DFT results

Crystal; Symmetry; Functional; Remark; ΔH_mix relative to Cu2HgSnSe4 (I-42m) and Cu2HgSnS4 (I-42m) [meV/atom]
Cu2HgSnSe3S; Cm; PBEsol; -; 1.517
SnHgCu2SeS3; Cm; BEEF-vdW; doubtful: it includes the strain energy of another functional's geometry; 2.594
SnHgCu2Se2S2; Fmm2; B3PW91; doubtful: it includes the strain energy of another functional's geometry; 6.389